{"compound": "a-InGaZnO4 cooled at a rate of 3 × 10¹² K/s", "system": "Ga atom (neighbours O at 1.84, 1.84, 1.86 and 1.90 Å; nearest metal Zn at 3.08 Å; 3.13 Å from the defect) at an O vacancy (charge +2; the missing O was bonded to 1 Ga and 2 Zn; nearest metals Ga at 2.0 Å, Zn at 2.1 Å, Zn at 2.7 Å, Ga at 3.1 Å and Ga at 3.1 Å)", "method": "DFT (r2SCAN)", "remark": "such values missed their lab check; a learned potential made the glass; the structure isn't a minimum in HSE06; includes a lasting rearrangement of the glass; the sign means little, as η is near 1", "C_Q(⁷¹Ga) [MHz]": -10.5, "EFG asymmetry parameter η": 0.94}